HSE06-D3(BJ) gives the band of the O-H stretch of weakly hydrogen-bonded OH bonded to Si (one mode per cell) at the reacting site before the step O-HfCl3* + H2 → O-HfHCl2* + HCl (earlier: HfCl4 binds at O-H and loses Cl as HCl) on α-cristobalite SiO₂(101) surface with 4.9 single silanol groups per nm² (cell area 1.6 nm²) a ⟨d⟩ of the stretching bonds of 0.959 Å.